formula; system; functional; mean Bader net atomic charge on yttrium [e]; mean Bader net atomic charge on hafnium [e]; mean Bader net atomic charge on oxygen [e]
Y:HfO2 in the antipolar Pbca phase, 6.25 cation% Y, with compensating V_O on 1.56% of O sites; in-plane lattice fixed to the polar phase's (111) plane at -2% biaxial strain, most stable orientation of this phase, one Hf30Y2O63 special quasirandom structure; r2SCAN+rVV10; 2.24; 2.72; -1.37